Calculations on a random hcp Ru0.917W0.083 alloy with r2SCAN yield a mean Bader charge of Ru of -0.08 e and a mean Bader charge of W of 0.87 e. With r2SCAN, we obtain for RuTi (Pm-3m) a mean Bader charge of Ru of -1.45 e and a mean Bader charge of Ti of 1.45 e.